## BN (F-43m), Si on B's site next to interstitial H, charge +1, spin 1/2, about C3v symmetry, nucleus: Si with 1 H at 1.63 Å and 4 N at 1.70 Å, part of the defect, 1.63 Å from the atom with the most spin
DD-PBE0 on HSE06 geometries results
remark: this charge is never the stable one
net spin within the atom's Voronoi cell: 0.033 electrons